{"formula": "interstitial H near the interface of nitrided SiO2 on 4H-SiC(11-20)", "case": "z = 4.9 Å into a-SiO2 (z = 0 at interface 2), nearest bonded atoms 1 O at q = +1 and 1 Si at q = -1", "xc": "TASK", "remark": "one site in one model; its depth differs with its charge; the same calculation in HSE06 missed its lab check", "effective correlation energy U (charge 0) [eV]": -0.77}